Computed values

Task: estimate the r²SCAN+rVV10 result for bis(ethylcyclopentadienyl)ruthenium adsorbed on a full inhibitor layer of aniline (bound by aniline → C6H6N* + H*; 1.7 per nm²) on amorphous HfO2 with no terminating surface groups (1.19 nm² supercell) (remark: crowded by its periodic images; one patch of a glass that a learned potential made).
Answer: d(C_ads–Hf_surf), shortest 3.29 Å, z-position of the precursor Ru relative to the top heavy atom of the undisturbed layer -0.1 Å and net charge of the adsorbed molecule by Bader charge analysis 0.02 e